formula & symmetry & system & method & mean atomic volume [Å^3/atom] \\
\hline
Mo3S4SeTe & Cm & - & rVV10 & 20.4 \\
Ag₂HgSiS₄ & I4̄2m, tetragonal & - & optPBE-vdW & 23.3 \\
Al₄NAs₂P & P3m1, trigonal & - & PET-MAD-S 1.6 (machine-learned potential) & 18.9 \\
La3AlC & Pm-3m & - & LAK & 29.4 \\
BaMgAl3 & F222 & - & HSE06 hybrid DFT & 25.1 \\
Zr₂RuN₃ & P3̄m1, trigonal & - & DFT-LDA & 10.7 \\
MgSnAsSb & R3m, rhombohedral & - & r2SCAN meta-GGA & 30.9 \\
Na₂GeBr₄ & Cmmm, orthorhombic & - & MS1 & 30.3 \\
magnesium selenide & R3m, rhombohedral & under uniaxial strain of +1% in the [11̄00] direction & r2SCAN meta-GGA & 26.4 \\
Rb₃SeO₄F & P4̄3m, cubic & - & r2SCAN meta-GGA & 21.3 \\
BaAgI₅Br & P1, triclinic & - & DFT (PBEsol) & 43.0 \\
IrNi₂InB & P4/mmm, tetragonal & - & OFR2 & 12.6 \\